First-principles data

formula	symmetry	functional	reflectance trough wavelength [nm]	reflectance at the dip [%]
Zr₃Ru₄Zn	P4/mmm, #123	r²SCAN	500	48
Sc₄Ni₃Al₁₆	P4/mmm, #123	r²SCAN	410	53
NiAs-type ScTe	P63/mmc	r2SCAN+rVV10	560	22
SrCaMg2	P4/mmm	r²SCAN	580	56